DFT results

DD-r2SCAN run on monoclinic hafnium(IV) oxide (P2₁/c), Ag interstitial, net spin moment: 0 μB for charge +3, 1 μB for charge +2 (remark: the host also self-traps holes; such barriers missed their lab check, and real ones can be far lower) finished: classical h⁺ capture barrier (CCD curve crossing, q_initial = +2) = 0.03 eV, nonradiative hole capture barrier in the Marcus approximation, charge state +2 before capture = 0.02 eV